First-principles data

tetragonal perovskite potassium niobate (-2% [001] uniaxial strain) was studied in PBEsol, where its E(ε) − E(0) equals 2.474 meV atom⁻¹ and its longitudinal stress in uniaxial tension (+) or compression (−) equals -3.367 GPa.
herzenbergite (tin monosulfide) (+3% equibiaxial strain in (001), other strain components zero) was studied in MACE-MPA-0 (machine-learned potential), where its E(ε) − E(0) equals 6.983 meV atom⁻¹ and its mean in-plane stress σ∥ (positive = tensile) equals 1.358 GPa.
Within AM05, delafossite CuAlO2 in R-3m (+1.6% uniaxial strain along [11-20]) is found to have an E(ε) − E(0) of 2.163 meV atom⁻¹ and a longitudinal stress in uniaxial tension (+) or compression (−) of 4.314 GPa.
orthorhombic Rb₂PdOSe in Imm2 (applied [010]–[001] shear of +5.4%) was studied in PET-OMat-S (machine-learned potential), where its E(ε) − E(0) equals 1.293 meV atom⁻¹ and its shear stress τ equals 0.305 GPa.
Within PBEsol+D3(BJ), cinnabar-type mercury telluride (applied [112̄0]–[0001] shear of +2.4%) is found to have an E(ε) − E(0) of 1.253 meV atom⁻¹ and a shear stress τ of 0.598 GPa.
trigonal palladium ditelluride in P3̄m1 (-0.75% [0001] uniaxial strain) was studied in PET-OMat-S (machine-learned potential), where its E(ε) − E(0) equals 0.151 meV atom⁻¹ and its longitudinal stress in uniaxial tension (+) or compression (−) equals -0.353 GPa.
Within r2SCAN, aluminum nitride (applied [0001]–[11̄00] shear of +0.75%) is found to have an E(ε) − E(0) of 0.222 meV atom⁻¹ and a shear stress τ of 0.930 GPa.
tetragonal Cd₂OTe in I4̄2d ((001) plane strained biaxially by +1.5%) was studied in r2SCAN, where its E(ε) − E(0) equals 1.180 meV atom⁻¹ and its mean in-plane stress σ∥ (positive = tensile) equals 0.514 GPa.
Within PBEsol, zinc-blende boron phosphide (applied [110]–[001] shear of +4.5%) is found to have an E(ε) − E(0) of 13.73 meV atom⁻¹ and a shear stress τ of 8.464 GPa.
Within PET-OMat-S (machine-learned potential), monoclinic Na₂LaScSeS₃ in Pm (+2% equibiaxial strain in (010), other strain components zero) is found to have an E(ε) − E(0) of 5.567 meV atom⁻¹ and a mean in-plane stress σ∥ (positive = tensile) of 1.788 GPa.
Within SevenNet-0 (machine-learned potential), monoclinic ordered Ga₀.₄Al₀.₆As in Cm (-2.4% [100] uniaxial strain) is found to have an E(ε) − E(0) of 4.000 meV atom⁻¹ and a longitudinal stress in uniaxial tension (+) or compression (−) of -2.242 GPa.
ZnAsS3 in C2/m (+1.5% biaxial strain in the (001) plane) was studied in LDA, where its E(ε) − E(0) equals 4.080 meV atom⁻¹ and its mean in-plane stress σ∥ (positive = tensile) equals 2.163 GPa.
Within PBEsol, rhombohedral HgCd₄SeTe₄ in R3m (+1.5% equibiaxial strain in (0001), other strain components zero) is found to have an E(ε) − E(0) of 4.445 meV atom⁻¹ and a mean in-plane stress σ∥ (positive = tensile) of 1.393 GPa.
Within r2SCAN, monoclinic Sc₂InAlN₄ in Pm (-2% [010] uniaxial strain) is found to have an E(ε) − E(0) of 2.831 meV atom⁻¹ and a longitudinal stress in uniaxial tension (+) or compression (−) of -3.438 GPa.
Within PET-MAD-S 1.6 (machine-learned potential), gallium nitride (+2.4% [11̄00] uniaxial strain, lateral dimensions fixed) is found to have an E(ε) − E(0) of 6.881 meV atom⁻¹ and a longitudinal stress in uniaxial tension (+) or compression (−) of 7.981 GPa.
Within PBEsol, monoclinic Al₄N₃P in Pm ((001) plane strained biaxially by +1.5%) is found to have an E(ε) − E(0) of 4.912 meV atom⁻¹ and a mean in-plane stress σ∥ (positive = tensile) of 4.145 GPa.
Within SevenNet-l3i5 (machine-learned potential), tetragonal PdNiGe in P4/nmm (+1% [001] uniaxial strain, lateral dimensions fixed) is found to have an E(ε) − E(0) of 1.126 meV atom⁻¹ and a longitudinal stress in uniaxial tension (+) or compression (−) of 2.543 GPa.
orthorhombic bismuth niobate in Cmc2₁ ((001) plane strained biaxially by +2%) was studied in PET-OMAD-S (machine-learned potential), where its E(ε) − E(0) equals 7.655 meV atom⁻¹ and its mean in-plane stress σ∥ (positive = tensile) equals 4.434 GPa.
Within LDA, Ag2ZnSnS4 in I-42m (-1% biaxial strain in the (110) plane) is found to have an E(ε) − E(0) of 1.580 meV atom⁻¹ and a mean in-plane stress σ∥ (positive = tensile) of -1.088 GPa.
Within PBEsol, trigonal ScInAlN₃ in P3m1 (+2% equibiaxial strain in (0001), other strain components zero) is found to have an E(ε) − E(0) of 13.55 meV atom⁻¹ and a mean in-plane stress σ∥ (positive = tensile) of 9.831 GPa.
hexagonal AgAuAl₂O₄ in P6̄m2 (+3% [0001] uniaxial strain) was studied in PET-OMat-S (machine-learned potential), where its E(ε) − E(0) equals 12.66 meV atom⁻¹ and its longitudinal stress in uniaxial tension (+) or compression (−) equals 11.41 GPa.
Within r2SCAN, tetragonal BaO2 in I4/mmm (-0.75% uniaxial strain along [001]) is found to have an E(ε) − E(0) of 0.391 meV atom⁻¹ and a longitudinal stress in uniaxial tension (+) or compression (−) of -1.025 GPa.
rhombohedral Sb₂Se₂Te in R3m (-1% [0001] uniaxial strain) was studied in rVV10, where its E(ε) − E(0) equals 0.336 meV atom⁻¹ and its longitudinal stress in uniaxial tension (+) or compression (−) equals -0.348 GPa.
β-cristobalite silica in I4̄2d (+2% [110] uniaxial strain, lateral dimensions fixed) was studied in optB88-vdW, where its E(ε) − E(0) equals 0.927 meV atom⁻¹ and its longitudinal stress in uniaxial tension (+) or compression (−) equals 1.082 GPa.
Within GAM, triclinic CsRbHOCl in P1 ((001) plane strained biaxially by +0.75%) is found to have an E(ε) − E(0) of 0.071 meV atom⁻¹ and a mean in-plane stress σ∥ (positive = tensile) of 0.274 GPa.
monoclinic ordered InSe₀.₅S₀.₅ in Cm (-2% [010] uniaxial strain) was studied in r²SCAN+D3(BJ), where its E(ε) − E(0) equals 1.859 meV atom⁻¹ and its longitudinal stress in uniaxial tension (+) or compression (−) equals -1.175 GPa.
monoclinic Cs₃KLi₂P₂ in Pm (applied [001]–[010] shear of +3.38%) was studied in PBEsol, where its E(ε) − E(0) equals 0.982 meV atom⁻¹ and its shear stress τ equals 0.288 GPa.
Within PBEsol, orthorhombic TiNiGe in Pnma (+2% [010] uniaxial strain, lateral dimensions fixed) is found to have an E(ε) − E(0) of 4.370 meV atom⁻¹ and a longitudinal stress in uniaxial tension (+) or compression (−) of 5.098 GPa.
hexagonal Ti₂Se in P6₃/mmc ((0001) plane strained biaxially by -2.4%) was studied in SevenNet-l3i5 (machine-learned potential), where its E(ε) − E(0) equals 10.53 meV atom⁻¹ and its mean in-plane stress σ∥ (positive = tensile) equals -4.026 GPa.
cubic Be₃ZnSe₄ in P4̄3m ((110) plane strained biaxially by +1%) was studied in r²SCAN+D4, where its E(ε) − E(0) equals 1.880 meV atom⁻¹ and its mean in-plane stress σ∥ (positive = tensile) equals 1.621 GPa.
Li2O in P42/mnm (+1% biaxial strain in the (001) plane) was studied in WC, where its E(ε) − E(0) equals 0.732 meV atom⁻¹ and its mean in-plane stress σ∥ (positive = tensile) equals 1.280 GPa.
Within r2SCAN, rhombohedral CdGa₄P₄Se in R3m (applied [11̄00]–[112̄0] shear of +3.6%) is found to have an E(ε) − E(0) of 4.399 meV atom⁻¹ and a shear stress τ of 1.808 GPa.